r2SCAN+rVV10 predicts that Bi3ScS6 [R-3] has a specific heat cv at 298 K of 0.270 kJ/(kg K). DFT-r2SCAN predicts that low clinoenstatite magnesium metasilicate has a specific heat cv at 298 K of 0.797 kJ/(kg K). DFT-r2SCAN predicts that Ba2TaN3 [C2/c] has a specific heat cv at 298 K of 0.249 kJ/(kg K). DFT-r2SCAN predicts that Ba5Gd8Zn4O21 [I4/m] has a specific heat cv at 298 K of 0.319 kJ/(kg K). r2SCAN+rVV10 gives AgGaSe2 [P-4m2] a specific heat cv at 298 K of 0.284 kJ/(kg K). r2SCAN+rVV10 predicts that HgGeS [P3m1] has a specific heat cv at 298 K of 0.231 kJ/(kg K). DFT-r2SCAN predicts that La2HfO5 [Cmcm] has a specific heat cv at 298 K of 0.307 kJ/(kg K). r2SCAN+rVV10 gives Mg3BiSb [P21/m] a specific heat cv at 298 K of 0.292 kJ/(kg K). r2SCAN+U gives KMnPO3F3 [P2_1/c] a specific heat cv at 298 K of 0.721 kJ/(kg K). DFT-r2SCAN gives RbPd2O3 [R-3m] a specific heat cv at 298 K of 0.345 kJ/(kg K). r2SCAN+rVV10 gives Mg(OTf)2 [R-3] a specific heat cv at 298 K of 0.822 kJ/(kg K). DFT-r2SCAN gives Ca2Ge3O8 [C2/m] a specific heat cv at 298 K of 0.554 kJ/(kg K).